First-principles data

| formula | symmetry | functional | result |
|---|---|---|---|
| ordered K₀.₅Na₁.₅AgP | Pm, no. 6 | r2SCAN+SOC | spin splitting of the valence band 0.00 meV; spin splitting of the conduction band 0.00 meV; conduction band spin splitting parameter αc 0.21 eV Å |
| Rb2AuSb | Cmcm | r2SCAN+SOC | spin splitting of the valence band 0.00 meV; valence-band spin-splitting constant 0.00 eV Å; spin splitting of the conduction band 0.00 meV; conduction band spin splitting parameter αc 0.00 eV Å |
| ordered Ga₀.₂₅Al₀.₇₅N | Cm, no. 8 | r2SCAN+SOC | spin splitting of the valence band 3 meV; valence-band spin-splitting constant 0.06 eV Å; spin splitting of the conduction band 0.00 meV |
| Na2MgCdF6 | P21/c | r2SCAN+SOC | spin splitting of the valence band 0.00 meV; valence-band spin-splitting constant 0.00 eV Å; spin splitting of the conduction band 0.00 meV; conduction band spin splitting parameter αc 0.00 eV Å |
| Sb₂OSe₂ | Cmc2₁, no. 36 | r2SCAN+SOC | spin splitting of the valence band 49 meV; spin splitting of the conduction band 300 meV |
| RbSbClF₃ | P1̄, no. 2 | r2SCAN+SOC | spin splitting of the valence band 0.00 meV; valence-band spin-splitting constant 0.00 eV Å; spin splitting of the conduction band 0.00 meV; conduction band spin splitting parameter αc 0.00 eV Å |
| ordered Zr₀.₇₅Ti₀.₂₅S₂ | R3̄m, no. 166 | r2SCAN+SOC | spin splitting of the valence band 0.00 meV; valence-band spin-splitting constant 0.00 eV Å; spin splitting of the conduction band 0.00 meV; conduction band spin splitting parameter αc 0.00 eV Å |
| Sr₄BiSbBr₂ | P2/m, no. 10 | r2SCAN+SOC | spin splitting of the valence band 0.00 meV; valence-band spin-splitting constant 0.00 eV Å; spin splitting of the conduction band 0.00 meV; conduction band spin splitting parameter αc 0.00 eV Å |
| C₂₄H₂₂O₁₂P₄Rb₂ | P1̄, no. 2 | r2SCAN+SOC | spin splitting of the valence band 0.00 meV; valence-band spin-splitting constant 0.00 eV Å; spin splitting of the conduction band 0.00 meV; conduction band spin splitting parameter αc 0.00 eV Å |
| RbSrNbS4 | P21/m | r2SCAN+SOC | spin splitting of the valence band 0.00 meV; valence-band spin-splitting constant 0.00 eV Å; spin splitting of the conduction band 0.00 meV; conduction band spin splitting parameter αc 0.00 eV Å |
| Cs₂PdTeO₆ | P3̄m1, no. 164 | r2SCAN+SOC | spin splitting of the valence band 0.00 meV; valence-band spin-splitting constant 0.00 eV Å; spin splitting of the conduction band 0.00 meV; conduction band spin splitting parameter αc 0.00 eV Å |
| ordered Cs₀.₅Rb₀.₅AuO | Amm2, no. 38 | r2SCAN+SOC | spin splitting of the valence band 0.00 meV; valence-band spin-splitting constant 0.15 eV Å; spin splitting of the conduction band 26 meV |
| Sr2ZnSbAs | P21/m | r2SCAN+SOC | spin splitting of the valence band 0.00 meV; valence-band spin-splitting constant 0.00 eV Å; spin splitting of the conduction band 0.00 meV; conduction band spin splitting parameter αc 0.00 eV Å |
| TlAs₃O₈ | P3̄, no. 147 | r2SCAN+SOC | spin splitting of the valence band 0.00 meV; valence-band spin-splitting constant 0.00 eV Å; spin splitting of the conduction band 0.00 meV; conduction band spin splitting parameter αc 0.00 eV Å |
| Sr₆P₂NBr₃ | C2/m, no. 12 | r2SCAN+SOC | spin splitting of the valence band 0.00 meV; valence-band spin-splitting constant 0.00 eV Å; spin splitting of the conduction band 0.00 meV; conduction band spin splitting parameter αc 0.00 eV Å |
| C₂₈H₂₄O₄S₄ | P1̄, no. 2 | r2SCAN+SOC | spin splitting of the valence band 0.00 meV; valence-band spin-splitting constant 0.00 eV Å; spin splitting of the conduction band 0.00 meV; conduction band spin splitting parameter αc 0.00 eV Å |